{"formula": "Ga dangling bond (backed by two As and one O) with added O near the interface of Al2O3 on cation-terminated In0.5Ga0.5As(001)", "case": "interface 1 (cation-terminated upper (001) face of In0.5Ga0.5As under Al2O3), 0.4 Å into In0.5Ga0.5As", "xc": "HSE06", "remark": "one site in one model; the site was built around H, so may be tight; a lower structure may be missing; the passivant also bonds to other atoms; not checked against measurements", "E_bind of O (isolated-atom reference, positive = stable against loss of the atom), same charge +1 with and without the atom [eV]": 4.58, "E_bind of O (isolated-atom reference, positive = stable against loss of the atom), same charge 0 with and without the atom [eV]": 4.36, "O BE w.r.t. isolated atom (Fermi level at In0.5Ga0.5As VB maximum, positive = bound) [eV]": 4.58, "energy cost of removing the bound O as a free atom with EF at mid-gap of In0.5Ga0.5As [eV]": 4.58}
{"formula": "Si dangling bond (backed by three O) with added O near the interface of SiO2 on Si(110)", "case": "4.3 Å into the a-SiO2 from interface 2", "xc": "r2SCAN", "remark": "one site in one model; the site was built around H, so may be tight; a lower structure may be missing; not checked against measurements", "E_bind of O (isolated-atom reference, positive = stable against loss of the atom), same charge 0 with and without the atom [eV]": 5.35, "E_bind (isolated O atom reference, EF = E_VBM(Si), > 0 if bound) [eV]": 4.97, "binding energy relative to an isolated O atom with the Fermi level at Si midgap (positive = bound) [eV]": 5.73, "Eb vs. free O atom (EF = EC of Si, positive if bound) [eV]": 6.27}
{"formula": "N vacancy with added O near the SiO2/Si3N4 interface", "case": "1.8 Å into the a-Si3N4 from interface 1", "xc": "r2SCAN", "remark": "one site in one model; not checked against measurements", "E_bind of O (isolated-atom reference, positive = stable against loss of the atom), same charge -1 with and without the atom [eV]": 7.85, "oxygen binding energy (positive when bound, relative to the free atom) for a midgap Fermi level in amorphous Si3N4 [eV]": 7.92, "detachment energy of oxygen as a free atom when the Fermi level lies at the conduction band edge of amorphous Si3N4 [eV]": 7.85}
{"formula": "an S vacancy with added O near the interface of amorphous HfO2 on monolayer MoS2", "case": "1.5 Å into the monolayer MoS2 from interface 1", "xc": "HSE06+D3(BJ)", "remark": "one site in one model; not checked against measurements", "E_bind of O (isolated-atom reference, positive = stable against loss of the atom), same charge 0 with and without the atom [eV]": 6.86, "ΔEb (positive if bound) vs. a free O atom, EF = Ev of monolayer MoS2 [eV]": 6.67, "binding energy (positive if bound) relative to a free O atom, Fermi level at mid-gap of monolayer MoS2 [eV]": 6.86, "binding energy (positive if bound) relative to a free O atom, Fermi level at the CBM of monolayer MoS2 [eV]": 6.05}